Computed values

According to r²SCAN+rVV10, monoclinic CuAsF5 (C2/c, No. 15) has a V/N of 13.0 Å^3/atom. According to r²SCAN+U, orthorhombic SnVO4 (tin vanadium oxide) (Cmmm, No. 65) has a V/N of 10.9 Å^3/atom.